DFT results

Formula  Symmetry  Case  Theory  Calculated minimum direct band gap [eV]
(010) monoclinic AlGaIn2P4 surface  Cm  film 10.0 angstroms in thickness  r2SCAN  1.730